{"compound": "monoclinic ZrO2", "space_group": "P21/c", "system": "C on O's site next to Sr on Zr's site, charge -1, spin 1/2, on the O site with 3 Zr at a mean 2.09 Å, about C1 symmetry, nucleus: O with 4 Zr at 2.13 to 2.27 Å, 2.71 Å from the atom with the most spin", "method": "r2SCAN on HSE06 geometries", "remark": "in a test radical the isotropic part was over 25% off the all-electron value", "isotropic ¹⁷O HFCC [MHz]": -6.53, "uniaxial hyperfine constant b of the oxygen-17 nucleus (A∥ = a + 2b) [MHz]": -2.03}
{"compound": "α-cristobalite SiO2(101) slab bearing 4.9 single silanols (≡Si-OH) per square nanometer of surface", "system": "band of the bend of OH bonded to Si (mixed with the Si-O stretch of OH bonded to Si; motion of the slab's own bonds; 5 modes per cell) at the reacting site after the step O-SiMe3* + Si2Cl6 → O-Si(SiCl3)Cl2* + SiMe3Cl (earlier: SiMe3(NMe2) binds at O-H and loses NMe2 as HNMe2; SiCl3 = trichlorosilyl), 1.6 nm² cell", "method": "rev-vdW-DF2", "remark": "not checked against measurements; the product may have lower forms", "infrared intensity per cell for polarization perpendicular to the surface [km/mol]": 290}
{"compound": "the product complex of the gas-phase protolysis Mo((CH3)3CN)2(N(CH3)2)2 + N2H4 → Mo((CH3)3CN)2(N(CH3)2)(NH2NH) + HN(CH3)2", "system": "singlet", "method": "ωB97M-V//ωB97X-D3(BJ)", "remark": "not checked against measurements", "ΔH_298 with respect to the isolated reactants [kJ/mol]": -29.9}
{"compound": "Ge(100)-(2×1):H with one H per dimer atom", "system": "etch step (*Ge)2Ge(OH)2 + H2O(g) + H2O(g) → (*Ge)Ge(OH)3 + *GeH + H2O(g) (H2O breaking the Ge-Ge back bond, with a second H2O as the proton's relay; once the site has reacted with 1 H2O), 1.28 nm² cell", "method": "r2SCAN+rVV10", "remark": "not checked against measurements", "energy of co-adsorption of both molecules prior to reaction (exothermic negative) [eV]": -1.09, "ΔE_rxn with reactants and products at infinite separation [eV]": 0.17, "ΔE (separated reactants → adsorbed products) [eV]": -0.20, "E_des of the gaseous product [eV]": 0.37}
{"compound": "hydroxyl-terminated hexagonal La2O3(0001) with a surface OH density of 10.0 nm⁻²", "system": "reaction O-H* + O-La(iPrCp)2* → (O)2La(iPrCp)* + iPrCpH (later ligand exchange; following O-H* + La(iPrCp)3 → O-La(iPrCp)2* + iPrCpH; the grafted La is bonded to one O and two OH of the surface), 1.20 nm² cell", "method": "r2SCAN+rVV10", "transition-state interatomic distance of the H–C bond made in the reaction [Å]": 1.23, "transition-state interatomic distance of the O–H bond broken in the reaction [Å]": 1.50, "TS bond length r(La–C), shortest of 5 bonds broken in the reaction [Å]": 3.16, "TS bond length r(La–C), longest of 5 bonds broken in the reaction [Å]": 3.59, "ν_i(TS), lower bound [cm⁻¹]": 360}
{"compound": "trigonal ditungsten carbide (W2C)", "space_group": "P-31m", "system": "substitutional Sb impurity at the W site", "method": "DFT (r2SCAN)", "Bader charge on Sb [e]": 0.58, "Sb magnetic moment [μ_B]": 0, "V_rel [Å³]": 6.1, "minimum Sb-C distance [Å]": 2.26, "minimum Sb-W distance [Å]": 2.84}
{"compound": "polar Pca2₁ phase of Hf0.5Zr0.5O2 with 12.5 cat.% Gd and compensating vacancies on 3.12% of O sites", "system": "clamped to the polar phase's (111) plane at 0% biaxial strain, in its own lowest orientation, one quasi-random Hf14Zr14Gd4O62 cell", "method": "HSE06 on r2SCAN+rVV10 geometries", "remark": "not checked against measurements; 4f levels left out", "calculated electronic band gap (counting any defect levels) [eV]": 5.27}
{"compound": "C", "space_group": "Fd-3m", "system": "Ge on C's site next to interstitial C, charge +1, spin 1/2, about C1 symmetry, nucleus: Ge with 4 C at 1.78 to 1.82 Å, part of the defect, 2.38 Å from the atom with the most spin", "method": "PBEsol on HSE06 geometries", "⁷³Ge quadrupolar coupling constant [MHz]": -30.1, "integrated spin magnetization in the atom's Voronoi volume [electrons]": 0.012}
{"compound": "diamond(110) covered with H", "system": "reaction Cl(g) + H* → HCl(g) (abstraction by a radical) at a surface C atom, 1.07 nm² cell", "method": "RPBE//r2SCAN+rVV10", "remark": "not checked against measurements; the surface has already gained unpaired spins", "binding energy before reaction (negative if bound) [eV]": -1.11}
{"compound": "cubic tungsten (W)", "space_group": "Im-3m", "system": "Sn substituting for W at a ⟨100⟩ edge dislocation, Burgers vector ⟨100⟩, line along ⟨011⟩, glide plane (011), one defect per 8.9 Å of line", "method": "DFT (PBEsol)", "distance between Sn and its closest neighboring atom in the bulk [Å]": 2.79, "net charge on the tin atom from Löwdin population analysis, in the bulk [e]": -0.30}
{"compound": "gaseous SiI(OMe)", "system": "name: iodo(methoxo)silicon", "method": "binary-encounter-Bethe (BEB) theory on G0W0 levels//ωB97X-D3(BJ)", "remark": "not checked against measurements", "k_ion (Maxwellian electrons, k_BT = 2 eV) [m³/s]": 7e-16, "k_ion (Maxwellian electrons, k_BT = 3 eV) [m³/s]": 4.8e-15, "k_ion (Maxwellian electrons, k_BT = 5 eV) [m³/s]": 2.6e-14, "k_ion (Maxwellian electrons, k_BT = 10 eV) [m³/s]": 1.2e-13}
{"compound": "amorphous In-Ga-Zn oxide (In:Ga:Zn = 2:1:1)", "system": "O atom (bonded to 1 In, 1 Ga and 2 Zn; 3.09 Å from the defect) at an O vacancy (charge 0; the missing O was bonded to 3 In and 1 Zn; nearest metals In at 1.8 Å, Zn at 2.1 Å, In at 2.3 Å, In at 2.3 Å and Ga at 3.3 Å)", "method": "DFT (r2SCAN)", "remark": "not checked against measurements; a learned potential made the glass; with the core hole its sign may differ", "initial-state O 1s core-level binding energy shift relative to the O average in the defect-free film [eV]": -0.27, "defect-induced initial-state shift in the O 1s binding energy of the same atom [eV]": 0.02}
{"compound": "zircon-type hafnium silicate", "system": "missing O atom complexed with a substitutional P impurity at the Si site, charge +1", "method": "DFT (r2SCAN)", "Si Bader charge (one atom, 3.3 Å from the defect center) [e]": 3.19, "O Bader charge (one atom, 3.4 Å from the defect center) [e]": -1.48, "mean Bader charge on 2 O atoms at 3.6 Å from the defect centre [e]": -1.48, "Hf Bader charge (one atom, 3.6 Å from the defect center) [e]": 2.74, "O Bader charge (one atom, 4.0 Å from the defect center) [e]": -1.47, "Si Bader charge (one atom, 4.6 Å from the defect center) [e]": 3.18}
{"compound": "NH2/H-terminated AlN(10-10), with one NH2 per surface Al and one H per surface N", "system": "reaction N-AlMe(OiPr)* + NH2 → N-Al(NH2)(OiPr)* + Me (ligand's substitution by a radical; following N-H* + AlMe2(OiPr) → N-AlMe(OiPr)* + CH4; the grafted Al is bonded to one N and one NH2 of the surface), 0.93 nm² cell", "method": "rev-vdW-DF2//r2SCAN+rVV10", "remark": "not checked against measurements", "binding energy before reaction (negative if bound) [eV]": -0.42, "energy of the separated products relative to the separated reactants [eV]": -1.20, "ΔE_rxn from the separated reactants to the adsorbed products, prior to desorption [eV]": -1.42, "desorption energy of the volatile product [eV]": 0.22}
{"compound": "amorphous SiOₓ with x = 1.75 (modelled as Si40O70)", "system": "reaction Si-O + HCl → Si-Cl + H-O of one molecule with one Si-O bond, at one 1.62 Å bond picked as typical, with the attacked Si bonded to 4 O, and the leaving O to 2 Si at an angle of 127° to the bond", "method": "r2SCAN+rVV10", "remark": "this method missed its lab check on reaction energies; the glass is a bond-switching model", "Δ_rE relative to the infinitely separated molecule and glass, negative if exoergic [eV]": 1.15}
{"compound": "amorphous Zr2Al2O7", "system": "reaction Zr-O + NH3 → Zr-NH2 + H-O of one molecule with one Zr-O bond, lowest found in a search over such bonds", "method": "rev-vdW-DF2 on r2SCAN+rVV10 geometries", "remark": "barely checked against measurements; a learned potential made the glass; probably about 0.2 eV too low, to judge by coupled cluster on molecules; the search is unsure in glasses with a metal; the attacked bond doesn't fully break", "transition-state energy relative to the gas-phase molecule and pristine glass [eV]": 1.26}